{"compound": "Si-O bond breaking in Si(C2H5)(CH3)2-OSiH3 by water attack in aqueous solution, as a cluster model of a silylated oxide or low-k film", "system": "+3 explicit H2O, pure H2O, direct, no adduct", "method": "ωB97M-V/SMD//B3LYP-D4", "remark": "this method missed its lab check", "Gibbs energy of the reactant complex relative to the separated reactants (25 °C) [kJ/mol]": 20.9, "Gibbs energy of the transition state relative to the separated reactants (Si-O forms and Si-O breaks, 25 °C) [kJ/mol]": 136.1, "Gibbs energy of the product complex relative to the separated reactants (25 °C) [kJ/mol]": 29.7}
{"compound": "clean Co(0001)", "system": "surface Co atom (bonded to 9 Co, and to O of the adsorbate; 0.1 Å above the adsorbate-free surface's top heavy atom; one of 3 alike) beside intact adsorbed CF3COOH, coverage 1.19 × 10¹⁴ cm⁻²", "method": "r2SCAN on r2SCAN+rVV10 geometries", "Bader charge of Co (ground state) [e]": 0.19, "Bader charge of Co (with the core hole, counting its charge) [e]": 0.05, "local spin moment of Co (ground state) [μB]": 1.93, "local spin moment of Co (with the core hole) [μB]": 0.57, "range of the initial-state Co 2p3/2 shifts over the like atoms (highest less lowest) [eV]": 0.09}
{"compound": "hydroxylated α-Al2O3(0001), with 15.3 bridging OH per nm²", "system": "C atom (in a molecule with no bond to the surface; bonded to 2 H, C and Ru; one of 2 alike) of intact adsorbed (2,4-dimethylpentadienyl)(ethylcyclopentadienyl)ruthenium, coverage 0.73 per nm²", "method": "r2SCAN+rVV10", "shortest bond length C-H [Å]": 1.08, "longest bond length C-H [Å]": 1.09, "bond length C-C [Å]": 1.43, "bond length C-Ru [Å]": 2.19, "height above the adsorbate-free surface's top heavy atom [Å]": 3.1}
{"compound": "polar Pca2₁ HfO2 containing Nd on 6.25% of cation sites together with compensating O-site vacancies on 1.56% of O sites", "system": "coherent with the (001) plane of the polar phase at 0% biaxial strain, in its own most stable orientation, one SQS supercell (Hf30Nd2O63)", "method": "HSE06 on r2SCAN+rVV10 geometries", "remark": "not checked against measurements", "energy relative to the polar Pca21 film [meV per formula unit]": 0.0}